DFT results

Task: estimate the DFT-r2SCAN result for a neutral vacancy on the platinum sublattice in PtZrSi (P6_3mc) (pure-element reservoirs, 36-atom supercell).
Answer: E_form 2.67 eV

Q: What does DFT-HSE06 give for a neutral Al vacancy (site 1 of 2) in In2Al2N3P (P3m1) (32-atom cell, from the pure elements) (remark: doubtful: it includes the strain energy of another functional's geometry)?
A: The E_form is 5.13 eV.